When Rh on W's site at the top of the slip by 1/2[1-11] on (110) in cubic W in Im-3m is calculated with r2SCAN, the Bader charge on Rh at the site closest to the fault plane is -0.86 e, the shortest interatomic distance from Rh at the site adjacent to the fault plane (closest site) is 2.67 Å, the Q_Bader(Rh), far from the fault is -0.85 e, the distance between Rh and its closest neighboring atom, far from the fault is 2.766 Å and the V_rel (far from the fault) is -1.6 Å³.
We ran LAK on r2SCAN geometries on an O atom (neighbours Ga at 1.78 Å (which has 3 O), Ga at 1.90 Å (5 O), Ga at 2.00 Å (5 O); 3.18 Å from the defect) at an O vacancy (charge +1; the missing O was bonded to 2 Ga and 1 Zn; nearest metals Ga at 1.9 Å, Ga at 1.9 Å, Zn at 2.6 Å, Ga at 3.1 Å and Ga at 3.3 Å) in amorphous Ga-Zn oxide (Ga:Zn = 5:1) (remark: not checked against measurements; a learned potential made the glass; this form is never the stable one in HSE06) and found that its contact hyperfine parameter for O-17 is -30.4 MHz, its principal value of A(¹⁷O) with the smallest magnitude is -18.2 MHz, its oxygen-17 principal hyperfine parameter A of intermediate magnitude is -18.6 MHz and its principal value of A(¹⁷O) with the largest magnitude is -54.5 MHz.
When a substitutional fluorine impurity at the arsenic site in c-BAs (neutral, F relaxed off the site) is calculated with PBEsol (partly with r2SCAN force constants) + T-matrix and Boltzmann transport (remark: the same calculation in r2SCAN missed its lab check; from a small supercell, whose images affect the defect strongly), the critical defect concentration for a 10% drop in κL at room temperature is 3.4e+17 cm⁻³ and the critical defect concentration for a 50% drop in κL at room temperature is 3.4e+18 cm⁻³.
When oxygen vacancy (V_O) in amorphous InGaZnO4 quenched at 3 K/ps (168-atom sample no. 5) is calculated with r2SCAN + transition-state theory (remark: a learned potential made the glass; not checked against measurements), the log10 of the defect diffusivity in cm²/s, charge +2, 100 °C is -22.8, the log10 of the defect diffusivity in cm²/s, charge +2, 200 °C is -18.1, the log10 of the defect diffusivity in cm²/s, charge +2, 300 °C is -15.1 and the log10 of the defect diffusivity in cm²/s, charge +2, 400 °C is -13.0.
We ran RPBE//rev-vdW-DF2 on CH3NC(C)O* dissociation into CH3NCO* and C* on Ru(10-11) (remark: not checked against measurements) and found that its ΔE_rxn (species adsorbed separately) is -0.56 eV.
When an S atom (bonded to H and C, and to 2 Ru of the surface) of intact adsorbed BuSH on bare RuAl(110) (coverage 1.00 per nm²) is calculated with r2SCAN ΔSCF on r2SCAN+rVV10 geometries (remark: not checked against measurements; at best metastable, as a reacted form is lower), the core-level S 2p3/2 binding-energy shift (relative to S bonded to H and C in gaseous BuSH, after adding the adsorbate-free surface's work function) is -0.17 eV, the initial-state part of the S 2p3/2 shift (relative to S bonded to H and C in gaseous BuSH, after adding the adsorbate-free surface's work function) is 3.11 eV and the final-state (screening) part of the S 2p3/2 shift (relative to S bonded to H and C in gaseous BuSH, after adding the adsorbate-free surface's work function) is -3.28 eV.
We ran HSE06 at r2SCAN's lattice on the aluminum–hydrogen complex (Al_Zr–H_i) in monoclinic ZrO2 in P21/c (charge -2, C1 symmetry, local vibrational mode: the 3rd highest of 3) and found that its harmonic wavenumber for a supercell of 72 lattice sites with single-k-point sampling is 1005 cm-1.
When monoclinic Hf0.5Zr0.5O2 (P21/c) alloyed with Sc and Nb at 12.5% and 12.5% of the metal sites, respectively (stress-free, one quasi-random Hf12Zr12Sc4Nb4O64 cell) is calculated with LDA (remark: not checked against measurements), the shortest edge length of the pseudo-cubic unit cell is 5.037 Å, the middle pseudocubic lattice parameter is 5.137 Å and the long-axis lattice parameter of the pseudocubic cell is 5.199 Å.
When a surface O atom (bonded to 2 Ga, and to Hf of the adsorbate; 0.1 Å above the adsorbate-free surface's top heavy atom) beside the adsorbed product of the step HfCl4 → HfCl3* + Cl* on clean (010) surface of β-Ga2O3 (coverage 0.73 per nm²) is calculated with r2SCAN+rVV10 (remark: the surface is metastable, as it has a lower form; the product may have lower forms), the min. O-Ga bond distance is 1.89 Å, the longest O–Ga bond length is 2.05 Å and the O(surface)-Hf(adsorbate) bond distance is 2.02 Å.
We ran HSE06 ΔSCF on r2SCAN+rVV10 geometries on an Al atom (in C2H5Al; bonded to C, and to 3 N of the surface) of the adsorbed product of the step N-H* + N-AlEt2* → (N)2AlEt* + C2H6 (earlier: AlEt3 monomer binds at N-H and loses Et as C2H6) on AlN(10-10) with one NH2 adsorbed at each top-layer Al site and one H at each top-layer N site (coverage 1.08 per nm²) (remark: not checked against measurements; the product may have lower forms) and found that its aluminum 2p3/2 binding energy minus that of aluminum bonded to 3 carbon atoms in gaseous AlEt3 is -1.47 eV.
We ran HSE06 on V_O near the orthorhombic Hf0.5Zr0.5O2(100)/amorphous SiO2 interface (0.6 Å into the amorphous SiO2 from interface 1, total charge 0, reaction: among the atoms of the O vacancy + H2, a step that breaks Zr-H, Hf-H and Si-H and forms Zr-H, Hf-H and Si-H) (remark: one path at one site in one model; not checked against measurements) and found that its energy change of the reaction (products minus reactants) is 0.00 eV.
We ran HSE06 on titanium in an interstitial position in beta-Si3N4 in P63/m (net spin 2 μB at charge 0 and 1 μB at charge -1, in a metastable form at charge 0) (remark: one charge is never the lowest (negative U)) and found that its mass-weighted displacement ΔQ between charge states 0 and -1 is 2.78 amu^½ Å and its largest shift in atomic position between the relaxed 0 and -1 charge states is 0.36 Å.
We ran rev-vdW-DF2//r2SCAN+rVV10 on the reaction [C6H6N]* + RuCp2 → C5H5* + [C6H6N]Ru(C5H5) (RuCp2 = bis(cyclopentadienyl)ruthenium) at a full inhibitor layer of aniline (bound by aniline → C6H6N* + ½ H2; 4.5 per nm²) on bare TiN(100) (1.78 nm² cell) (remark: not checked against measurements; from a constrained structure, not a true saddle) and found that its TS energy relative to separated reactants is 4.63 eV.
When the etch step (*O)SiF3 + HBr(g) → *OH + SiBrF3(g) (HBr breaking the last Si-O back bond; once the site has reacted with 2 HF) on amorphous SiO2 with 4.1 OH per nm² (at the Si that starts bonded to F at 1.56, F at 1.57, F at 1.57 and O at 1.60 Å, whose 1.60 Å bond breaks, 1.45 nm² cell) is calculated with HSE06-D3(BJ)//r2SCAN+rVV10 (remark: not checked against measurements; a better way to the gas may need less; one patch of a glass that a learned potential made; one site of one small amorphous model; the surface is metastable, as it has a lower form), the energy required to desorb the volatile reaction product is 0.42 eV.
When the gas-phase dissociation GeMe3(OCH2CF3)⁻ → GeMe2(OCH2CF3) + CH3⁻ is calculated with ωB97M-V//ωB97X-D3(BJ) (remark: not checked against measurements; the ion is at best metastable; a dipole-bound anion wouldn't show in this basis), the energy change on dissociation at 0 K is 2.65 eV.
When the gas-phase dissociative electron attachment e⁻ + Ni(CO)3(PMe3) → Ni(CO)3⁻ + PMe3 is calculated with ωB97M-V//ωB97X-D3(BJ) (remark: not checked against measurements; the double hybrid and the other functionals disagree), the thermodynamic threshold energy at 0 K is 0.42 eV.
We ran LAK + Boltzmann transport with a constant mean free path on tetragonal titanium rhenium boride Ti2ReB2 in P4/mbm (r2SCAN structure) (remark: the same calculation in r2SCAN missed its lab check; a component's sign depends on the scattering that is assumed; so anisotropic that a polycrystal's value can lie far from the mean) and found that its ordinary Hall coefficient R0 at 295 K in a weak field parallel to a (negative for electron-like carriers) is -0.072 ×10⁻¹⁰ m³/C, its ordinary weak-field Hall coefficient at 295 K with the field along the c axis (negative for electron-like carriers) is 4.59 ×10⁻¹⁰ m³/C and its ordinary Hall effect (OHE) coefficient averaged over orientations at 295 K (weak field, negative for electrons) is 1.48 ×10⁻¹⁰ m³/C.
We ran RPBE//r2SCAN+rVV10 on the etch step (*Si)2(*SiH)SiF + HF(g) + HF(g) → (*Si)(*SiH)SiF2 + *SiH + HF(g) (HF breaking the Si-Si back bond, with a second HF as the proton's relay) on Si(100)-(2×1):H with one H on each dimer atom (1.18 nm² cell) (remark: r2SCAN+rVV10 missed its lab check on barriers) and found that its ΔE‡ relative to the adsorbed state is 1.64 eV, its TS energy relative to separated reactants is 1.43 eV and its Ea,reverse relative to an intermediate is 1.76 eV.
When interstitial O in amorphous In-Zn oxide (In:Zn = 1:3) (at a site where it rests at charge 0 as a peroxide ion, with O bonded to Zn at 2.12 Å, In at 2.16 Å, and O bonded to Zn at 1.99 Å, Zn at 2.04 Å, Zn at 2.13 Å) is calculated with HSE06 (relaxed in HSE06) (remark: a learned potential made the glass; not checked against measurements, and a related check on crystals missed; one site in one model), the effective correlation energy U_eff is -0.48 eV.
When an overlayer of CH3CH(CH2)CH3 on Al-terminated Al3Ti(110) (1.4 nm² cell) is calculated with rev-vdW-DF2 (remark: at best metastable in rev-vdW-DF2; may be far too high, as forms that rebuild the surface were set aside), the WF at 6.4 per nm² is 4.08 eV.
When L21 MgNi2Sn is calculated with r2SCAN + spin-orbit coupling + Boltzmann transport (remark: the same calculation in r2SCAN missed its lab check), the carrier mean free path of the electrons at 295 K, as the ρλ product over the electron-phonon resistivity is 9.49 nm and the current-weighted average mean free path of electrons at 295 K is 13.2 nm.
When an O atom (bonded to 2 Ga and 2 Zn; 2.73 Å from the defect) at interstitial H (charge -1; as H on metal; nearest metals Zn at 1.6 Å, Ga at 2.6 Å, Ga at 2.7 Å, Ga at 3.1 Å and Ga at 3.1 Å) in amorphous In-Ga-Zn oxide (In:Ga:Zn = 2:3:1) is calculated with r2SCAN (remark: not checked against measurements; a learned potential made the glass; usually not the lowest form at this charge; without the cell's charged background, about 0.2 eV higher per unit of positive charge; with the core hole its sign may differ), the initial-state O 1s core-level binding energy shift relative to the O average in the defect-free film is -0.23 eV and the initial-state ΔBE(O 1s) vs. the same atom without the defect is -0.10 eV.
We ran r2SCAN on PBEsol geometries on randomly placed Si atoms on Cu sites in cubic Cu in Fm-3m (2.9 per 100 lattice sites) and found that its approximate relative contribution of copper to the PDOS at EF is 98 % and its approximate relative contribution of silicon to the PDOS at EF is 2 %.
When a surface O atom (bonded to 3 Hf, and to Ru of the adsorbate; 1.4 Å below the adsorbate-free surface's top heavy atom; one of 2 alike) beside the adsorbed product of the step O-H* + Ru(EtCp)2 → O-Ru(EtCp)* + EtCpH on surface-hydroxylated m-HfO2(-111) (2.3 OH_t and 2.3 OH_br per nm²) (coverage 0.76 per nm²) is calculated with r2SCAN ΔSCF on r2SCAN+rVV10 geometries (remark: its lab check passed, but had no case like this; the product may have lower forms), the BE(O 1s) relative to E_vac of the surface prior to adsorption (single-line experimental calibration) is 535.11 eV, the O 1s BE shift from the substrate signal is -0.10 eV, the initial-state contribution to the O 1s core-level shift relative to the substrate peak is 0.12 eV and the relaxation contribution to the O 1s chemical shift with respect to the substrate peak is -0.22 eV.
We ran RPBE//rev-vdW-DF2 on the dissociation of adsorbed SiH2Cl into adsorbed SiHCl and H on the Co/Si-terminated CoSi2(110) surface and found that its activation energy (Ea) relative to the adsorbed reactant state is 0.05 eV.
We ran r2SCAN+rVV10 on the reaction [C5H14NSi]* + MoO2Cl2 → Cl* + [C5H14NSi]MoO2Cl* at a full inhibitor layer of (dimethylamino)trimethylsilane (bound by SiMe3(NMe2) → SiC5H14N* + ½ H2; 2.0 per nm²), less one molecule per cell, on bare Co(0001) (1.47 nm² cell) (remark: not checked against measurements; other bonds change too) and found that its ΔE, separated reactants → adsorbed products is -2.78 eV.
When an O atom (bonded to 1 In, 2 Ga and 1 Zn; 2.97 Å from the defect) at an O vacancy (charge +2; the missing O was bonded to 1 In and 3 Zn; nearest metals In at 1.6 Å, Zn at 2.5 Å, Zn at 2.5 Å, Zn at 2.7 Å and Ga at 3.0 Å) in amorphous In-Ga-Zn oxide (In:Ga:Zn = 1:1:4) is calculated with LAK on r2SCAN geometries (remark: such values missed their lab check; a learned potential made the glass; the sign means little, as η is near 1), the C_Q(¹⁷O) is -2.14 MHz.
We ran r2SCAN+rVV10 on the reaction O-H* + AlMe2(OiPr) → O-AlMe2* + iPrOH (AlMe2(OiPr) = isopropoxodimethylaluminium) at a full inhibitor layer of acetylacetone (enol) (bound by Hacac + OH* → C5H7O2* + H2O; 3.6 per nm²) on amorphous Al2O3 with 7.2 OH per nm² (1.11 nm² cell) (remark: one patch of a glass that a learned potential made; the slab has a lower form) and found that its shorter forming-or-breaking H-O distance at the TS is 1.20 Å, its longer of the two reacting H-O distances at the TS is 1.31 Å, its reacting aluminum–oxygen distance at the transition state, shortest of 3 is 1.81 Å and its longest of 3 reacting Al–O distances in the TS geometry is 3.19 Å.
We ran TASK on r2SCAN geometries on 3C-SiC (F-43m) with Al on 1.56% of the C sites (7.6×10²⁰ cm⁻³) (periodic array of neutral dopants, at the undoped r2SCAN lattice, no spin-orbit coupling) (remark: not checked against measurements) and found that its band velocity relative to the undoped band's (corrected for the array's band folding, valence band, at the level that one hole per dopant would reach) is 0.85, its spectral weight retained by the unfolded valence band at the level one hole per dopant would reach is 80 %, its share of the band on Al (valence band, at the level that one hole per dopant would reach) is 0.5 % and its share of the band on the replaced atom before doping (valence band, at the level that one hole per dopant would reach) is 1.1 %.
We ran ωB97X-D3(BJ) on gaseous InMe2(NSi2H6) (name: (disilylamido)dimethylindium) and found that its zero-point energy EZP is 3.500 eV.
When Cd(C5H7O2)(H2O)5⁺ (aq) (pentagonal bipyramidal, singlet, ligand bound by 2 carbonyl O; ligand, in any protonation state: acetylacetonate) is calculated with ωB97M-V/SMD//B3LYP-D4 with no outer waters, the Wiberg bond order from Cd to the ligand's carbonyl O is 0.11, the lowest Cd–OH2 Wiberg bond index is 0.07 and the max Wiberg BO for Cd–aqua bonds is 0.10.
When a two-atom system of uncharged P and Pd in free space (lowest electronic state found, relative to the separate atoms) is calculated with scalar-relativistic CCSD(T) (remark: not checked against measurements), the potential energy of interaction with the atoms 0.6 Å apart is 728.5 eV, the potential energy of interaction with the atoms 0.7 Å apart is 443.7 eV, the potential energy of interaction with the atoms 0.8 Å apart is 276.1 eV, the potential energy of interaction with the atoms 0.9 Å apart is 166.6 eV, the potential energy of interaction with the atoms 1 Å apart is 99.75 eV and the potential energy of interaction with the atoms 1.1 Å apart is 60.07 eV.